I2/Cu(111), clean surface, coverage 1.14 per nm², reacted: split into 2 × I (on Cu), 1 I-I bond opened by RPBE => shortest bond from adsorbate I to surface Cu 2.73 Å